When CdI2-type hafnium disulphide (+1.12% shear strain between [1-100] and [11-20]) is calculated with PBE+D3(BJ), the average nearest-neighbour interatomic distance is 2.531 Å, the shortest Hf–neighbor distance in the first coordination shell is 2.531 Å and the largest Hf–ligand distance in the first coordination shell is 2.540 Å.

When Ge2Ga2Te5 (space group P-3m1) (on the lattice of Ge2Sc2Te5) is calculated with rVV10, the average nearest-neighbour interatomic distance is 2.902 Å and the average of the 6 shortest interatomic distances from the Ga site is 3.008 Å.

When strontium stannate (space group R-3m) (on the lattice of SrTiO3) is calculated with GGA-PBEsol, the average nearest-neighbour interatomic distance is 2.110 Å and the average of the 6 shortest interatomic distances from the Sn site is 1.949 Å.

We ran rev-vdW-DF2 on Sn2SSe (space group Amm2) (on the lattice of Pb2SSe) and found that its average nearest-neighbour interatomic distance is 2.660 Å and its average of the 5 shortest interatomic distances from the Sn site is 2.970 Å.